First-principles data

Q: What does r2SCAN+rVV10 give for ScTeSe4 [C2/m]?
A: The volume-normalised absorption cross-section of a small spherical particle in water over 400–700 nm is 6.0 μm²/μm³ and the volume-normalised absorption cross-section of a small spherical particle in water over 700–1350 nm is 5.8 μm²/μm³.